DFT results

compound & symmetry & method & compression modulus [GPa] \\
\hline
orthorhombic ZrAsSe & Immm, no. 71 & MACE-MPA-0 (machine-learned potential) & 77 \\
tetragonal Ta-W-Mo compound TaWMo$_{3}$ & I4mm, no. 107 & EAM (force field) & 264 \\
cubic AgCaCoH$_{6}$ (silver calcium cobalt hydride) & F$\bar{4}$3m, no. 216 & GGA-PBEsol & 70 \\
orthorhombic In$_{3}$AlAs$_{2}$Sb$_{2}$ & Cmm2, no. 35 & BEEF-vdW & 42 \\
monoclinic V$_{2}$TiMoSi$_{4}$ (vanadium titanium molybdenum silicide) & Pm, no. 6 & GGA-PBEsol & 188 \\
triclinic AgCdVSO$_{3}$ & P1, no. 1 & r²SCAN & 28 \\
Pb3Sn3Se2Te4 & C2/m & GGA-PBEsol & 47 \\
tetragonal Ta-Nb-W-Mo compound TaNbWMo & P4mm, no. 99 & GGA-PBEsol & 248 \\
monoclinic Li$_{2}$Tl$_{2}$SSe$_{3}$ & C2, no. 5 & HSEsol & 34 \\
tetragonal Pd$_{4}$GeSi & P4/mmm, no. 123 & r²SCAN & 161 \\
cubic Mg-Zr-Pd-Al compound MgZrPdAl & F$\bar{4}$3m, no. 216 & GGA-PBEsol & 110 \\
hexagonal NaGeSb & P6$_{3}$mc, no. 186 & GGA-PBEsol & 30 \\